DFT results

H interstitial near the nitrided SiO2/4H-SiC interface on the polar faces (4.9 Å into the 4H-SiC from interface 1, the Si face, (0001), of 4H-SiC against nitrided SiO2, bonded to 1 C + 1 Si at charge +1, bonded to 4 Si at charge -1) was studied in hybrid DFT (HSE06) (remark: one site in one model; a metastable level; its depth differs with its charge; this method missed its lab check; includes rebonding), where its vertical level above valence band of 4H-SiC (charge 0 to -1) equals 1.97 eV, its relaxation energy after the vertical transition (charge 0 to -1) equals 0.76 eV, its vertical level above valence band of 4H-SiC (charge -1 to 0) equals 0.54 eV, its relaxation energy after the vertical transition (charge -1 to 0) equals 0.67 eV and its mass-weighted displacement ΔQ between the charge states (0/-1) equals 3.5 amu^½ Å.